According to PBEsol, wurtzite AlN alloyed with B and Y at 8.33% and 8.33% of the cation sites, respectively (fully relaxed, single Al40B4Y4N48 SQS) (remark: the same calculation in r2SCAN+rVV10 missed its lab check) has an ε_∞,⊥ of 5.01 and a high-frequency dielectric constant parallel to the c axis of 5.13. At the rev-vdW-DF2 level, the reaction 2 [Al(N(CH3)2)3]2(g) + TiCl4(g) → TiAl2(s) + 2 Al(N(CH3)2)Cl2(g) + 10 CH3NCH2(g) + 5 H2(g) (remark: this method missed its lab check, putting depositions too far uphill) shows a ΔE_elec of reaction of 17.37 eV, a ΔG at 200 °C with each gas at 1 bar of 4.87 eV, a ΔG at 300 °C with each gas at 1 bar of 2.66 eV and a ΔG at 400 °C with each gas at 1 bar of 0.44 eV. At the scalar-relativistic r2SCAN level, an isolated system of one neutral nitrogen atom and one neutral bismuth atom (state: lowest found, energy reference: free atoms) (remark: not checked against measurements; lacks spin-orbit coupling, which matters here) shows an interatomic potential at 1.4 Å of 8.115 eV, an interatomic potential at 1.5 Å of 3.047 eV, an interatomic potential at 1.6 Å of 0.036 eV, an interatomic potential at 1.8 Å of -2.392 eV and an interatomic potential at 2 Å of -2.576 eV. According to ωB97X-D3(BJ), gaseous TaCl4(NMe2)⁺ (doublet, cation of: tetrachloro(dimethylamido)tantalum) has a maximum Hirshfeld net spin (α − β) at any one chlorine centre of 0.06 and a spin population (Hirshfeld) on N(CH3)2 of 0.90. At the LC-ωPBE-D3(BJ)/SMD//B3LYP-D4 level, the cleavage of the Ti–O bond by aqueous OH⁻ in the Ti(OH)3-OTi(OH)3 cluster model of TiO2 (with 3 extra water molecules treated explicitly, 1 mol L⁻¹ etchant, via hydrolysis) (remark: this method missed its lab check; the metal has fewer neighbors than in many solids, so may react far more easily than its film; the metal may hold too few waters; ωB97M-V's barriers on metals are below measured ones; forms with a further bridge, which can be much lower, were left out) shows a ΔG‡(25 °C, largest rise from reactants or any earlier minimum) of 38.7 kJ mol⁻¹ and a log10 of the reaction rate per bond in 1/s from the Eyring equation at 25 °C with 1 M etchant of 6.0. At the HSE06 on r2SCAN+rVV10 geometries level, Al,Nb-codoped polar orthorhombic HfO2 (Pca2₁) with 12.5% Al and 12.5% Nb on the cation sites (zero pressure, single Hf24Al4Nb4O64 SQS realization, uniform (no nucleation or domain walls) switching through the tetragonal phase) (remark: the tetragonal structure is distorted) shows a computed E_gap (at the transition state) of 4.67 eV. According to B3LYP-D4/C-PCM, the second transition state in the aqueous cleavage of the Si-O bond of SiH-O at a corner of the cage Si4O6, whose other corners bear H (a cluster model of hydrogen silsesquioxane) by acid hydrolysis with H3O⁺ (3 further explicit waters, etchant at 1 mol/L, associative path; at this point: Si-O breaks and 2 H transfers) has a Si–O distance to the leaving group of 1.943 Å and a magnitude of the imaginary wavenumber of 562 cm⁻¹. At the r2SCAN ΔSCF level, substitutional Se on the O site in bixbyite indium oxide [#206] (charge +2, atom: Se with 1 O at 1.84 Å and 3 In at 2.45 to 2.69 Å, part of the defect) (remark: such values missed their lab check, which had only other elements) shows a Se 3d core-level binding energy shift relative to substitutional Se on the O site in charge state 0 of 2.52 eV, a Se 3d initial-state CLS vs. Se_O (q = 0) of 2.46 eV and a final-state component of the Se 3d CLS (vs. Se_O with q = 0) of 0.06 eV. At the RPBE on rescaled r2SCAN geometries level, the bound vacancy–fluorine pair in Ti (titanium) [#194] (fluorine with 5 Ti in its first coordination shell) (remark: not checked against measurements) shows an interstitial F–vacancy binding energy without zero-point correction (positive = attractive) of 0.66 eV and an energy released when the vacancy captures an interstitial F atom (positive if exothermic, with r²SCAN zero-point correction) of 0.67 eV. According to transition-state theory on RPBE//r2SCAN+rVV10, the reaction AsH3(g) → AsH2* + H* (dissociative adsorption) at the two atoms of one dimer (bare Ge and bare Ge) on clean Si0.5Ge0.5(001)-(2×1) with a_in-plane = a_Si (ε = −2.0%) (2.36 nm² supercell) (remark: r2SCAN+rVV10 missed its lab check on barriers; one random arrangement of the alloy) has a base-10 logarithm of the per-site rate (s⁻¹, per free site) of barrier crossing from the gas at 1 Torr and 400 °C of -2.2, a base-10 logarithm of the per-site rate (s⁻¹, per free site) of barrier crossing from the gas at 1 Torr and 600 °C of -1.1, a base-10 logarithm of the per-site rate (s⁻¹, per free site) of barrier crossing from the gas at 1 Torr and 800 °C of -0.4 and a base-10 logarithm of the per-site rate (s⁻¹, per free site) of barrier crossing from the gas at 1 Torr and 1000 °C of 0.2. At the DD-RSH-CAM level, substitutional Re on the Mg site in rock-salt magnesium oxide (remark: spin-orbit coupling matters here, and is left out; less sure for a partly filled d or f shell; a charge may not be stable; an unsure finite-size correction; the carriers may be the host's own; the host's gap may be too wide) shows a transition level (+5/+4) above E_v of 0.22 eV and a transition level (+5/+4) below E_c of 8.30 eV. At the HSE06 level, the B vacancy in BN (boron nitride) [#216] (charge -2, spin 1/2, about C3v symmetry, nucleus: B with 4 N at 1.56 to 1.57 Å, 2.86 Å from the atom with the most spin, mean of 3 alike) (remark: in a test radical the isotropic part was over 25% off the all-electron value) shows an A(¹¹B) principal value (smallest in magnitude) of -0.55 MHz, a middle ¹¹B hyperfine tensor eigenvalue (ordered by magnitude) of -2.70 MHz, a largest-magnitude principal value of the ¹¹B hyperfine tensor of -3.17 MHz and a core polarisation term of the ¹¹B isotropic HFCC of 0.23 MHz. At the PBEsol + Boltzmann transport with a constant mean free path level, LuNi2Si2 [#139] (cell and coordinates from the r²SCAN meta-GGA) (remark: the same calculation in r2SCAN missed its lab check) shows a Hall carrier concentration n_H at 295 K (from the magnitude of the mean R_H) of 38.6 ×10²² cm⁻³ and a Hall mobility at 295 K normalized to a 1 nm mean free path of 0.167 cm2/V·s. At the PBEsol ΔSCF on HSE06 geometries level, an Al atom (bonded to 5 O at 1.76 to 1.97 Å; 1.9 Å from the defect's centre; 2.1 Å into the amorphous Al2O3 from the interface) at an O vacancy (charge 0; 0.2 Å into the amorphous Al2O3 from the interface) in a stack of Al2O3 on Si(001) (remark: atoms' shifts narrowly missed their lab check; one small model of the interface; includes a wider rearrangement of the stack; the frozen core made Al's shifts 12% off in test molecules) shows an Al 2p BE shift (reference: mean peak position inside the amorphous Al2O3, defect absent) of -0.30 eV, an initial-state component of the Al 2p binding-energy shift, referenced to the average peak position inside the pristine a-Al2O3 of 0.09 eV and a final-state shift ΔE_FS(Al 2p) vs. the mean line inside a-Al2O3 without the defect of -0.39 eV. According to r2SCAN-D4//ωB97X-D3(BJ), PF3⁻ formation from IrH(PF3)4 by gas-phase DEA with loss of neutral IrH(PF3)3 (remark: not checked against measurements) has a thermochemical threshold at 0 K of 2.12 eV. According to r2SCAN with HSE06 band edges + a polaron self-interaction correction, substitutional Si on the Ti site in tausonite (strontium titanate) (remark: a charge may not be stable; the host's gap is unsure; the carriers probably lie mostly on the host's atoms) has a donor level (+1/0) above E_v of 0.66 eV and a donor ionization energy (+1/0) of 2.67 eV. According to r2SCAN+rVV10//rev-vdW-DF2, the loss of one H atom from adsorbed NH3 to the Mo(110) surface, leaving NH2* and H*, at a N(CH3)2 precoverage of 4.5 per nm² (supercell area of 1.12 nm²) (remark: the same calculation in rev-vdW-DF2 missed its lab check on clean surfaces' barriers; the barrier may be too high, as the path starts above the reactants' lowest state; the layer rearranges into a higher form than its reference, and a lower one may exist; any barrier to entering the layer is left out) has an energy of the activated complex relative to the reactant in the gas phase of 0.12 eV. At the RPBE level, Ti substituting for Ir at the Σ3 (111)[1-10] symmetric tilt grain boundary in CsCl-type IrAl (one solute atom per 0.62 nm²) (remark: not checked against measurements; the fracture surfaces are metastable) shows a change in Griffith work of interfacial separation per solute atom (Rice-Wang, negative if embrittling), solute at the energetically preferred site on either fracture surface of -1.22 eV. At the RPBE//r2SCAN+rVV10 level, the reaction HF(g) → HF(surface, split or whole) on AlN(10-10), with one F on each top Al and one H on each top N, after adsorbing 6.5 HF per nm² (0.93 nm² cell) (remark: not checked against measurements; a rebuilt layer, which a real surface needn't reach) shows a mean reaction energy between zero coverage and this coverage of -0.87 eV and a mean reaction energy between 4.3 nm⁻² and this coverage of -1.04 eV. According to PBEsol, Mo on Ga's site in zinc-blende GaP [F-43m] (charge -1) (remark: from a small supercell, whose images affect the defect strongly) has a diagonal element of the isotropic on-site force-constant matrix of Mo of 20.2 eV/Å². According to r2SCAN, L12 Pd3Sn [Pm-3m] has an a of 4.002 Å. As measured, it has a = 3.97 Å (cubic (fcc)). According to r2SCAN, an isolated 1.18 nm thick (111) slab of Al3Sc (scandium trialuminide) [#221] (5-atomic-layer slab, ordered H adsorption on the top side at a coverage of 3.5 × 10¹⁴ atoms/cm², conduction along [1-21] at 300 K) (remark: not checked against measurements) has a G_ball/W of 4.76 G₀/nm, a ballistic conductance per unit area of 0.313 ×10¹⁵ S/m², an area-normalized ballistic conductance relative to bulk of 0.556, a conductivity relative to bulk at the same constant relaxation time of 0.289 and a ballistic conductance normalised by that of the bare film for the same transport direction of 0.922. At the harmonic transition-state theory on RPBE//rev-vdW-DF2 level, CH3CHCHC(CH3)O(ads) → CH3CCHC(CH3)O(ads) + H(ads) on Si-terminated CoSi2(111) shows a log10 of the forward rate coefficient in s⁻¹ at 200 °C of 8.8, a log10 of the forward rate coefficient in s⁻¹ at 300 °C of 9.6, a log10 of the forward rate coefficient in s⁻¹ at 400 °C of 10.2, a log10 of the site-normalized backward rate constant in s⁻¹ at unit coverages, 300 °C of 10.2 and a log10 of the reaction probability per incident gas molecule at 300 °C of -8.2. According to r2SCAN+rVV10//rev-vdW-DF2, the reaction MoHCp2* → MoH(Cp)* + (Cp)* on Si-terminated tetragonal MoSi2(112) (remark: this method puts whole depositions too far uphill; the surface itself rearranges) has an energy change of the surface reaction, each species adsorbed on its own of -1.53 eV. At the r2SCAN+rVV10 level, adsorbed Al cluster of size n = 5 on Ru(0001) (no reaction with the surface) (remark: this method missed its lab check) shows an energy of the heaped or upright form less the flat-lying form of 1.96 eV. According to LDA, La,Nb-codoped polar orthorhombic HfO2 (Pca2₁) with 3.12% La and 3.12% Nb on the cation sites (zero pressure, single Hf30LaNbO64 SQS realization, uniform (no nucleation or domain walls) switching via Pbcm with through-plane O displacement past the cations) (remark: the same calculation in r2SCAN+rVV10 missed its lab check; real films switch at far lower fields) has an intrinsic coercive field from the maximum slope of the switching path, forward of 18.7 MV/cm and an intrinsic coercive field for backward switching, from the steepest slope of the energy path of 20.2 MV/cm. At the rev-vdW-DF2//r2SCAN+rVV10 level, the reaction MoO2Cl2 → MoO2Cl* + Cl* (opening one of the surface's Si-Si bonds) on Si(100) (2×1) reconstructed surface with every dimer atom capped by one H (surface cell area 1.18 nm²) (remark: r2SCAN+rVV10 missed its lab check on barriers; a lower path may exist; a lower, reacted state exists; a spin crossing wasn't calculated; other bonds change too) shows an E_a from the adsorbed state of 1.18 eV. At the r2SCAN+rVV10 level, free-standing monolayer 1T-PtSe2 with two Se vacancies, one in each face and as close as they can be (supercell containing 46 atoms, periodic in-plane) shows an E_HOMO vs. vacuum of -5.62 eV and a lowest unoccupied level relative to vacuum of -4.86 eV. According to ωB97M-V//ωB97X-D3(BJ), electron-impact cracking of WO(NH2)2 gas to WO(NH2)⁺ + NH2 + 2e⁻ (remark: not checked against measurements; a ground state's spin is unsure) has a thermochemical threshold at 0 K of 12.36 eV. At the ωB97M-V without VV10//ωB97X-D3(BJ) level, gaseous ZrCp(NH2)2 (name: diamido(cyclopentadienyl)zirconium) (remark: not checked against measurements) shows an isotropic static electronic polarizability of 17.4 Å^3. According to r2SCAN ΔSCF on HSE06 geometries, an O atom (bonded to 1 Zn at 1.95 Å and 2 In at 2.01 to 2.08 Å; 5.7 Å into the amorphous InGaZnO4 from the interface) in a stack of amorphous SiO2 film on amorphous InGaZnO4 (remark: atoms' shifts narrowly missed their lab check; one small model of the interface) has an O 1s BE shift (reference: mean peak position inside the amorphous InGaZnO4 film) of -0.33 eV. At the PBEsol on r2SCAN geometries level, In on Ru's site in amorphous Ru50Ta50 (mean over sites) (remark: the same calculation in r2SCAN missed its lab check; a learned potential made the glass; only 1 site gave a value; sites were chosen for an easy hop of the host's atom) shows an excess activation energy of vacancy-mediated hopping over Ru's own (hop barrier difference less vacancy binding) of -0.81 eV.